r2SCAN run on In2Si2O7 (C2/m) finished: bulk modulus = 171 GPa
r2SCAN run on Li2HgGeSe4 (I-42m, No. 121) finished: bulk modulus = 37 GPa